When an O atom (of a hydroxyl; neighbours Ga at 1.86 Å (which has 4 O), Zn at 2.04 Å (4 O), Zn at 2.48 Å (5 O); H at 0.985 Å; 0.99 Å from the defect) at interstitial H (charge +1; as a hydroxyl; nearest metals Zn at 2.3 Å, Ga at 2.5 Å, Zn at 2.6 Å, Ga at 2.7 Å and Zn at 3.4 Å) in amorphous InGaZnO4 (1 eV broadening, energy scale calibrated to ZnO's measured peak) is calculated with r²SCAN with a full core hole (remark: such values missed their lab check; a learned potential made the glass), the O K-edge absorption onset at a cross section of 0.25 Mb is 534.00 eV, the center of gravity of the O K-edge absorption from 528 to 548 eV is 539.69 eV, the position of the 1st of 2 absorption peaks at the O K edge is 536.3 eV and the energy position of oxygen K-edge XANES peak 2 of 2 is 538.9 eV.